Calculated properties

Q: What does r2SCAN+rVV10 give for Ta(NtBu)(NEt2)3 adsorbed on chlorinated monoclinic HfO2(-111), with 2.3 terminal Cl and 6.9 bridging Cl per nm² (coverage 0.57 per nm², intact)?
A: The shortest adsorbate-surface H(ads)···Cl(surf) contact (non-bonded) is 2.71 Å and the maximum change in Ta–N bond length upon adsorption is -0.011 Å.

Q: What does HSE06 give for a tungsten dopant on an aluminum site in sapphire (aluminum(III) oxide) (N↑ − N↓ equivalent to 0 μB at q = -3 and 1 μB at q = -4) (remark: one charge is never the lowest (negative U); an unsure charge correction; one vibration describes it poorly; a lower state was found; from an extrapolated curve; such values missed their lab check)?
A: The dimensionless Huang–Rhys coupling constant S for the defect relaxing in charge state -4 from its charge -3 geometry is 66.

Q: What does r2SCAN+rVV10 give for the AbC CbA-stacked SnSSe/PtSe2 heterobilayer with SnSSe on top, ordered Se-Sn-S from the bottom (stacking notation starts at the bottom, capitals mark anions, common in-plane lattice imposed on the layers) (remark: not checked against measurements)?
A: The energy referenced to the AbC AcB stacking order is 70.73 meV per unit cell, the vertical distance between the nearest atomic planes of adjacent layers is 3.783 Å and the potential step ΔV (upper minus lower vacuum) is -253.9 mV.

Q: What does r2SCAN+rVV10 give for the band of the scissor of NH2 bonded to Si (2 modes per cell) at the reacting site after the step N-H* + Hf(NMe2)4 → N-Hf(NMe2)3* + HNMe2 on a-Si3N4 with NH2 and NH surface densities of 4.3 and 4.3 nm⁻² (simulation cell of 1.2 nm²) (remark: such values missed their lab check in r2SCAN+rVV10; one small patch, and a learned potential made the glass; the product may have lower forms)?
A: The ω_harm (lowest mode of the band) is 1537 cm-1, the maximum harmonic wavenumber among the band's modes is 1564 cm-1, the harmonic vibrational wavenumber for light polarised along the surface normal is 1549 cm-1 and the IR frequency in the harmonic approximation, with the E-field along the surface is 1538 cm-1.

Task: estimate the ωB97M-V//r2SCAN+rVV10 result for the etch step *Ga + *AsH + HF(g) + HF(g) → *Ga-F + *AsH-H + HF(g) (HF splitting its H-F bond over Ga and AsH, with a second HF as the proton's relay) on GaAs(100)-(2×2), ending in As dimers with one H each (1.28 nm² cell) (remark: not checked against measurements).
Answer: intrinsic barrier from the adsorbed state 1.14 eV, relative energy of the transition state, with the separated reactants as zero 0.37 eV and reverse activation barrier relative to an intermediate 1.14 eV

Task: estimate the HSE06 on r2SCAN geometries result for Cr substituting for Al at a mixed (a+c) threading dislocation in hexagonal aluminium nitride (AlN) [No. 186] (b = 1/3⟨11-23⟩, line direction [0001], slip plane (1-100), lowest-energy core found, one defect every 10.0 Å along the line) (remark: the same calculation in r2SCAN missed its lab check in Si; may not be converged with the cell's size).
Answer: defect–dislocation binding energy at EF = EV + 1.35 eV, positive for attraction 0.97 eV and defect–dislocation binding energy at EF = EV + 4.15 eV, positive for attraction 1.99 eV

Q: What does ωB97M-V//ωB97X-D3(BJ) give for the vapor-phase oxidative addition (OA) step RhCl3 + Si2H6 → Rh(SiH3)2Cl3?
A: The Eckart tunneling coefficient at the highest-lying TS of the triplet channel at 100 °C is 1, the Eckart tunneling coefficient at the highest-lying TS of the triplet channel at 200 °C is 1, the Eckart tunneling coefficient at the highest-lying TS of the triplet channel at 300 °C is 1 and the Eckart tunneling coefficient at the highest-lying TS of the triplet channel at 400 °C is 1.

Q: What does r2SCAN on HSE06 geometries give for Ga on Zr's site next to N on O's site in monoclinic ZrO2 [P21/c] (charge -1, spin 1/2, on the O site with 3 Zr at a mean 2.09 Å, about C1 symmetry, nucleus: O with 1 Ga at 1.93 Å and 2 Zr at 2.01 to 2.13 Å, 2.82 Å from the atom with the most spin) (remark: this charge is never the stable one)?
A: The nuclear quadrupole coupling constant of ¹⁷O is -1.81 MHz and the Voronoi spin population of the atom is 0.012 electrons.